Computed values

## tetragonal RuAg<sub>2</sub>Co<sub>2</sub> (I4mm)
r²SCAN results
remark: doubtful: it relaxed to a cell whose proportions differ from the given one's by over 8%
computed energy band gap: 0.00 eV

## trigonal CsNO<sub>2</sub> (P3<sub>1</sub>21)
DFT-LDA results
computed E<sub>g</sub>^dir: 2.351 eV

## triclinic AlPTe<sub>2</sub>Se<sub>2</sub> (P1)
DD-RSH-CAM results
computed E<sub>g</sub>^dir: 2.030 eV

## cubic CaSiO3 perovskite (Pm-3m), at 9 GPa
DD-r²SCANH results
computed E<sub>g</sub>^dir: 9.039 eV

## orthorhombic InScO<sub>3</sub> (Pmn2<sub>1</sub>)
HSE results
computed energy band gap: 3.94 eV

## orthorhombic Ni<sub>3</sub>Cr (Pmmm), (001) plane strained biaxially by +1.5%
MEAM (force field) results
strain-induced change in total energy: 5.311 meV atom⁻¹
average in-plane stress (tensile positive): 4.990 GPa

## orthorhombic AlCr<sub>5</sub>Ti<sub>6</sub> (Immm)
r²SCAN results
total magnetic moment per atom: 0.63 μ_B/atom

## rhombohedral Zn<sub>2</sub>CdMgS<sub>4</sub> (R3m), (0001) plane strained biaxially by +1.5%
GGA-PBEsol results
CBM effective mass: 0.17 mₑ

## LiZrCoPb (P4/nmm)
PET-OMat-S (machine-learned potential) results
V/N: 17.4 Å³/atom

## NbSe2Cl2, sheet, +2% uniaxial strain in its plane, at right angles to a shortest lattice vector, other dimensions held
HSE results
CBM effective mass: 1.40 mₑ

## TaScCa2O6 (Fm-3m), cell parameters taken from Ca2ScBiO6
G0W0+BSE results
binding energy of the first direct exciton: 0.617 eV
refractive index at 589 nm including excitonic effects: 2.096

## orthorhombic PdPtCo<sub>2</sub> (Pmmm)
SOGGA results
V/N: 12.7 Å³/atom

## ZrRhGa (P63/mmc)
r²SCAN+SOC results
V/N: 16.5 Å³/atom

## MnCrP2 (P63/mmc)
PBEsol+SOC results
computed energy band gap: 0.00 eV

## monoclinic Cd<sub>3</sub>MgSr<sub>2</sub> (Cm)
DFT-LDA results
E<sub>form</sub>: -0.33 eV/atom

## orthorhombic Co<sub>2</sub>Ge<sub>3</sub>Si (Aem2)
PET-OMat-S (machine-learned potential) results
remark: without LO-TO splitting
ω<sub>max</sub>(Γ): 346 cm⁻¹